Within PBEsol, a Zn-for-Al substitution (Zn_Al) (site 3 of 3) in Al5 Ba1 Sc4 (P4/mmm, #123) (1-in-20 replacement) is found to have a substitution energy E_sub of 0.11 eV.

Within HISS, Mo1 S6 Se2 Ta3 (Imm2, #44) is found to have an electronic DOS in a window of about ±0.4 eV centered on the Fermi energy of 0.385 states/eV per atom.

Bi substituting for Al (site 2 of 3) in MnAl6 (Cmcm) (1 in 24) was studied in r2SCAN, where its electronic DOS in a window of about ±0.4 eV centered on the Fermi energy equals 0.334 states/eV per atom.

Within PET-MAD-S 1.6 (machine-learned potential), an Y-for-Ru substitution (Y_Ru) in B2 ruthenium monoaluminide (1-in-16 replacement) is found to have a substitution energy E_sub of 1.49 eV.

Within optPBE-vdW, Mg2 N3 Ta1 (C2/m, #12) is found to have a hole effective mass (harmonic mean over directions) of 0.515 m_e, a polycrystalline shear modulus in the Voigt-Reuss-Hill approximation of 137.4 GPa, a Young's modulus (Voigt–Reuss–Hill average) of 331.4 GPa, a VRH Poisson's ratio of 0.206 and a longitudinal wave speed cL in a polycrystal of 7.234 km/s.

Within PBEsol, a (0 1 0)-oriented surface of Au5 Cu6 Ni1 (Cmmm, #65) (5.8 Å thick) is found to have a specific surface energy of 1.42 J m⁻².

Within HSE06+BSE, HfZr2TiSi4O16 (P-4m2) is found to have a binding energy of the lowest zero-momentum exciton of 0.866 eV, an E_opt (first bright exciton) of 3.679 eV, an optical absorption threshold at 10 per micron of 3.787 eV, a reflectance R at λ = 589 nm of 12.69 % and a real refractive index (589 nm) of 2.107.

A (001) slab of Bi1 O6 Pb2 Ru1 (about 8 Å thick, orientation given in the ordered crystal's axes, with barium in place of the outermost lead) was studied in HSE06, where its largest local spin magnetic moment μ_spin equals 1.666 μ_B.

A (11-20)-oriented surface of Ba6 Ir1 Pt1 (R-3, #148) (11.4 Å thick) was studied in r2SCAN, where its electronic DOS in a window of about ±0.2 eV centered on the Fermi energy equals 0.945 states/eV per atom.

A (1 1 0)-oriented surface of Al5 Rh4 Ru1 (P4/mmm, #123) (6.3 Å thick) was studied in optB88-vdW, where its electronic DOS in a window of about ±0.2 eV centered on the Fermi energy equals 0.549 states/eV per atom.

Cs2 K2 Se1 Te1 (Imma, #74) was studied in PBE0, where its theoretical band gap Eg equals 3.47 eV.

Within r2SCAN, an Ir-for-Mg substitution (Ir_Mg) in chalcopyrite magnesium silicon arsenide (I-42d, #122) (1-in-10 replacement) is found to have a cell parameter a of 5.900 angstrom, a c of 10.63 angstrom, a mean dopant–neighbour distance over the 4 closest atoms of 2.414 angstrom and a relative change in volume per atom of -1.122 %.